First-principles data

With PBEsol, we obtain for a bismuth adatom on zinc (0001) (remark: the same calculation in r2SCAN+rVV10 missed its lab check on metal adatoms) an adsorption energy referenced to the isolated gas-phase atom (negative if bound) of -2.339 eV. Calculations on a single Fe atom adsorbed on clean WC(0001) with W as the outermost layer with RPBE (remark: the same calculation in r2SCAN+rVV10 missed its lab check on metal adatoms) yield an adsorption energy referenced to the isolated gas-phase atom (negative if bound) of -3.710 eV.